- Y3PdIn2Al3 (P31m), neutral Pd-on-Y antisite, 27-atom cell: HSE06 hybrid DFT mean density of states in a window of roughly ±0.4 eV centred on E<sub>F</sub> 0.329 states/eV per atom
- Sc<sub>3</sub>SiS<sub>2</sub> (C2/m, monoclinic): OFR2 mean density of states in a window of roughly ±0.4 eV centred on E<sub>F</sub> 0.323 states/eV per atom
- D019 MoCo<sub>3</sub>: GGA-PBEsol mean density of states in a window of roughly ±0.4 eV centred on E<sub>F</sub> 0.910 states/eV per atom, degree of spin polarisation around E<sub>F</sub> -2.06 %, maximum local spin moment 0.314 Bohr magnetons
- Cr9Ru4 (R-3m): GGA-PBEsol mean density of states in a window of roughly ±0.4 eV centred on E<sub>F</sub> 1.072 states/eV per atom
- SrCa<sub>3</sub>Pt (Pm-3m, cubic): rev-vdW-DF2 mean density of states in a window of roughly ±0.4 eV centred on E<sub>F</sub> 0.632 states/eV per atom, G<sub>H</sub> 16.48 GPa, polycrystalline Young's modulus (Hill) 41.43 GPa, elastic tensor component C<sub>11</sub> 60.68 GPa, elastic tensor component C<sub>12</sub> 12.23 GPa, elastic tensor component C<sub>44</sub> 12.68 GPa
- NbO (Pm-3m, cubic), F<sub>O</sub> center, substituted fraction x = 1/12: r2SCAN meta-GGA mean density of states in a window of roughly ±0.4 eV centred on E<sub>F</sub> 0.447 states/eV per atom
- TaSn<sub>2</sub>S<sub>4</sub>Se<sub>2</sub> (P1, triclinic), neutral V<sub>Sn</sub> center (next to 3 S and 3 Se), simulation box of 36 atoms: TM mean density of states in a window of roughly ±0.4 eV centred on E<sub>F</sub> 0.157 states/eV per atom
- Mg<sub>4</sub>Au<sub>3</sub>Cu (R-3m, rhombohedral), Pt<sub>Au</sub> center (14-fold site), substituted fraction x = 1/12: HSE06 hybrid DFT mean density of states in a window of roughly ±0.4 eV centred on E<sub>F</sub> 0.237 states/eV per atom
- Nb<sub>3</sub>Ir (Pm-3n, cubic), Re<sub>Ir</sub> center, substituted fraction x = 1/8: HSE06 hybrid DFT mean density of states in a window of roughly ±0.4 eV centred on E<sub>F</sub> 0.455 states/eV per atom
- A15 Nb3Pt (Pm-3n), Hf substituting for Pt, 1 in 8: r2SCAN+SOC mean density of states in a window of roughly ±0.4 eV centred on E<sub>F</sub> 0.942 states/eV per atom
- Ta4AlC3 (P63/mmc), Cd substituting for Al, 25% Cd: r2SCAN meta-GGA mean density of states in a window of roughly ±0.4 eV centred on E<sub>F</sub> 0.281 states/eV per atom
- La<sub>3</sub>Sb (Pm-3m, cubic): HISS mean density of states in a window of roughly ±0.4 eV centred on E<sub>F</sub> 0.942 states/eV per atom
- Zr<sub>3</sub>MoAl<sub>2</sub>N<sub>2</sub> (P3m1, trigonal), Hf<sub>Zr</sub> center (site 1 of 3), substituted fraction x = 1/12: HSE06 hybrid DFT mean density of states in a window of roughly ±0.4 eV centred on E<sub>F</sub> 0.335 states/eV per atom
- Zr<sub>2</sub>Br<sub>5</sub>Cl (Amm2, orthorhombic): rVV10 mean density of states in a window of roughly ±0.4 eV centred on E<sub>F</sub> 0.682 states/eV per atom
- TaPtTe<sub>5</sub> (P2<sub>1</sub>/m, monoclinic), neutral Ta<sub>i</sub> center, simulation box of 28 atoms: rVV10 mean density of states in a window of roughly ±0.4 eV centred on E<sub>F</sub> 0.379 states/eV per atom
- Mg3Rh3In (R-3m), neutral Rh-on-Mg antisite, 28-atom cell: HSE06 hybrid DFT mean density of states in a window of roughly ±0.4 eV centred on E<sub>F</sub> 0.281 states/eV per atom
- In<sub>2</sub>AsSb (P4/nmm, tetragonal), Si<sub>As</sub> center, substituted fraction x = 1/8: r2SCAN+D3(BJ)-ATM mean density of states in a window of roughly ±0.4 eV centred on E<sub>F</sub> 0.352 states/eV per atom
- ScRh<sub>4</sub>Ga<sub>3</sub> (Pmmm, orthorhombic), neutral V<sub>Rh</sub> center (next to 6 Ga, 6 Rh and 2 Sc), simulation box of 32 atoms: GGA-PBEsol mean density of states in a window of roughly ±0.4 eV centred on E<sub>F</sub> 0.336 states/eV per atom
- Hf3ZrC4 (P4/mmm), Ta substituting for Hf (site 1 of 2), 1 in 12: r2SCAN+rVV10+SOC mean density of states in a window of roughly ±0.4 eV centred on E<sub>F</sub> 0.136 states/eV per atom
- Mg<sub>14</sub>ZrAl (Amm2, orthorhombic), Cd<sub>Mg</sub> center (site 7 of 7), 1.79% Cd-doped: MS-B86bl mean density of states in a window of roughly ±0.4 eV centred on E<sub>F</sub> 0.469 states/eV per atom
- GaBi<sub>3</sub> (Pm-3m, cubic): BEEF-vdW mean density of states in a window of roughly ±0.4 eV centred on E<sub>F</sub> 0.573 states/eV per atom
- Hf<sub>2</sub>Ta<sub>4</sub>NbC<sub>7</sub> (I4mm, tetragonal), B<sub>C</sub> center (site 7 of 7), 14.3% B-doped: vdW-DF-cx mean density of states in a window of roughly ±0.4 eV centred on E<sub>F</sub> 0.299 states/eV per atom
- Sc<sub>4</sub>InN<sub>3</sub> (P6<sub>3</sub>/mmc, hexagonal), Zr<sub>Sc</sub> center (3-fold site), substituted fraction x = 1/24: HSE06 hybrid DFT mean density of states in a window of roughly ±0.4 eV centred on E<sub>F</sub> 0.212 states/eV per atom
- ZrOsAs (P31m, trigonal), P<sub>As</sub> center (next to 6 Os and 3 Zr), substituted fraction x = 1/9: rSCAN (remark: doubtful: the cell's symmetry or starting geometry may have kept it from a lower structure) mean density of states in a window of roughly ±0.4 eV centred on E<sub>F</sub> 0.465 states/eV per atom
- Y<sub>4</sub>SiGeS<sub>2</sub> (I-4m2, tetragonal): DFT-LDA mean density of states in a window of roughly ±0.4 eV centred on E<sub>F</sub> 0.276 states/eV per atom
- A15 Mo<sub>3</sub>Sn (Pm-3n, cubic), Hf<sub>Mo</sub> center, substituted fraction x = 1/24: rev-vdW-DF2 mean density of states in a window of roughly ±0.4 eV centred on E<sub>F</sub> 0.552 states/eV per atom
- InAl3B4As8 (Cm): HSE06 hybrid DFT mean density of states in a window of roughly ±0.4 eV centred on E<sub>F</sub> 0.034 states/eV per atom
- TaVSi (Pnma, orthorhombic), Ga<sub>Si</sub> center, substituted fraction x = 1/8: HISS mean density of states in a window of roughly ±0.4 eV centred on E<sub>F</sub> 0.258 states/eV per atom
- Mn<sub>5</sub>Ir (P-62m, hexagonal): GGA-PBEsol mean density of states in a window of roughly ±0.4 eV centred on E<sub>F</sub> 1.200 states/eV per atom
- Sc<sub>2</sub>Ni<sub>4</sub>GaGe<sub>3</sub> (P-4m2, tetragonal): r2SCAN+rVV10 mean density of states in a window of roughly ±0.4 eV centred on E<sub>F</sub> 0.573 states/eV per atom
- Mg<sub>3</sub>Au<sub>2</sub>Zn (P4/mmm, tetragonal): HSE12s (remark: doubtful) mean density of states in a window of roughly ±0.4 eV centred on E<sub>F</sub> 0.234 states/eV per atom
- TaSn3SSe7 (P3m1), Nb substituting for Ta, 1 in 4: HSE06+D3(BJ) mean density of states in a window of roughly ±0.4 eV centred on E<sub>F</sub> 0.145 states/eV per atom